Computed values

We ran r2SCAN+rVV10 on a (120) slab of In4CdP4Se (space group I-4, #82) and found that its γ_surf is 0.78 J m⁻².

We ran DFT (r2SCAN) on a (111) slab of Rh7Mg4As6 (space group Im-3m, #229) and found that its γ_surf is 1.15 J m⁻².

When a (102) slab of CdHgMg2Se4 (space group I-42m, #121) is calculated with DFT (r2SCAN), the γ_surf is 0.40 J m⁻².

We ran DFT (r2SCAN) on the (10-10) surface of HfZr (space group P-6m2) and found that its γ_surf is 2.20 J m⁻².

When the (100) surface of CaRhBi (space group Pnma) is calculated with r2SCAN+rVV10, the γ_surf is 0.99 J m⁻².

We ran DFT (r2SCAN) on a (20-21) slab of SnSi3O8 (space group P3_221, #154) and found that its γ_surf is 1.12 J m⁻².

When a (100) slab of Ga7PdBa2 (space group P-4m2, #115) is calculated with DFT (r2SCAN), the γ_surf is 0.77 J m⁻².

When a (213) slab of Sn2ZnHgSb4 (space group I-4, #82) is calculated with r2SCAN+rVV10, the γ_surf is 0.59 J m⁻².